Computed values

GGA-PBEsol run on Ni5CuSb2 in R-3m, R-3m-ordered, unlike-pair fraction 100% finished: mean atomic volume = 12.7 Å³ per atom
r²SCAN run on Zr3W2 in I4/mmm, uniaxial [001] strain of +0.8% finished: electronic DOS in a window of about ±0.2 eV centered on the Fermi energy = 1.396 states/eV per atom, strain energy = 0.201 meV/atom, applied uniaxial stress (σ > 0 for tension) = 0.616 GPa
DFT-LDA run on K4ThS4 in C2/m (remark: doubtful: it includes the strain energy of another functional's geometry) finished: ΔHf = -1.55 eV per atom
HSE run on Ir2Tl5 in C2/c finished: ΔHf = 0.21 eV per atom
PET-OMAD-S (machine-learned potential) run on beta-Nb2C, -3% strain along [11-20], no Poisson relaxation finished: strain energy = 13.84 meV/atom, applied uniaxial stress (σ > 0 for tension) = -10.90 GPa
LAK run on LiCu2F6 in P321 finished: total magnetic moment per atom = 0.33 μB per atom
PET-MAD-S 1.6 (machine-learned potential) run on Sr3MoO6 in C2/m, uniaxial [010] strain of -0.75% finished: mean atomic volume = 14.7 Å³ per atom
GGA-PBEsol run on TiMo2Ni in R-3m finished: ΔHf = 0.22 eV per atom
Stillinger-Weber (force field) run on HgZn3S3Te in R3m, ε_biax = +1.6% in the (0001) plane, all other strains zero finished: strain energy = 7.876 meV/atom, average in-plane normal stress (+ tensile, − compressive) = 3.283 GPa
revTPSS run on BaYPdNiO5 in P4mm (remark: doubtful: it includes the strain energy of another functional's geometry) finished: ΔHf = -1.90 eV per atom
GGA-PBEsol run on Sr2AlNbO6 in Fm-3m, (111)-plane biaxial strain: +1.5% (remark: doubtful: the result may have an error that comes from the set-up or the analysis) finished: me* = 0.87 m_e
r²SCAN run on CrTa2NbN4 in R3m finished: mass per unit volume = 11.30 g/cm³, average nearest-neighbor distance = 2.155 Å, unit-cell parameter a = 3.070 Å, unit-cell parameter c = 30.39 Å, mean Ta-site bond distance (CN = 6) = 2.179 Å